Calculations on an antimony substitutional on tellurium (next to 1 Ga and 2 In) in InGa₇Te₂Se₆ [P1] (1 out of 4) with DFT-LDA (remark: doubtful: it includes the strain energy of another functional's geometry) yield a ΔE_sub of 1.00 eV.